First-principles data

Crystal  Symmetry  Case  Method  Average bond length from Si to its 4 closest atoms [Å]  Average bond length from Ge to its 4 closest atoms [Å]
La2MnCoSiGe  Pm  2 + 2 superlattice  DFT (PBEsol)  2.336  2.419